Simulation summary

[r2SCAN] corundum-type V2O3 [R-3c], [0001]–[11-20] shear strain: +1.12%: calculated band gap E_g = 0.00 eV; vs lab value: unstrained V2O3 (phase not stated): band gap 0.6 eV (approximate, insulating phase below about 150 K)
[r2SCAN] Sn3ZnO4 [Amm2] (remark: doubtful: it includes the strain energy of another functional's geometry): formation energy from the elements = -1.32 eV atom⁻¹